Simulation summary

r2SCAN+rVV10 predicts that tetragonal Ba$_{4}$C$_{7}$ (I$\bar{4}$2d) has a computed VBM–CBM gap of 0.95 eV.

an optimally tuned hybrid with spin-orbit coupling predicts that ScHBr2 (P63/mmc) has a computed VBM–CBM gap of 4.65 eV.

DD-RSH-CAM with spin-orbit coupling predicts that SrLuScGa₂OS₆ (P312) has a computed VBM–CBM gap of 3.45 eV.

HSE06 gives orthorhombic CuGaSiTe$_{4}$ (I222) a computed VBM–CBM gap of 1.02 eV.